First-principles data

- MoLa6O12 in No. 148: r2SCAN volume per atom 16.0 A^3/atom
- Cd2Na2TeO6 in No. 12: rev-vdW-DF2 E_f -1.40 eV/atom
- CdLi2Ge in No. 225: r2SCAN volume per atom 16.3 A^3/atom
- CoMnB3 in No. 63: Meep, on r2SCAN wire-grid extinction ratio (ER) at λ = 365 nm 26.0 dB, transmittance of the wire-grid polariser at a wavelength of 365 nm 65 %
- PdZrSi in No. 62: r2SCAN computed E_gap 0.00 eV
- Al5Ag5Sr2 in No. 47: anisotropic Eliashberg theory in r2SCAN T_c (anisotropic Eliashberg, r2SCAN, any SOC correction included) 0.4 K
- orthorhombic perovskite OsCaO3: r2SCAN bulk modulus B 199 GPa
- Pt5Ge in C2/m: isotropic Eliashberg theory in r2SCAN superconducting critical temperature T_c from the isotropic Eliashberg equations 0.0 K
- Cu4Tm3Si4 in No. 71: Meep, on r2SCAN wire-grid extinction ratio (ER) at λ = 193 nm 19.3 dB, transmittance of the wire-grid polariser at a wavelength of 193 nm 29 %
- moncheite (platinum ditelluride): r2SCAN+D4, with independent particles optical constant k of the film at 193 nm 1.89, refractive index n of the film at 193 nm 1.56
- CdSr3O4 in No. 221: r2SCAN+rVV10 volume per atom 15.9 A^3/atom
- AlInS3 in No. 169, (10-10) face: r2SCAN+rVV10 E_surf 0.66 J m-2